* ZrSiO4 (I41/amd), interstitial H next to interstitial H, charge 0, C2 symmetry, atom: one of the defect's two H, with 1 H and 1 Zr as neighbours: r2SCAN valence angle ∠(H–H–Zr) 80 deg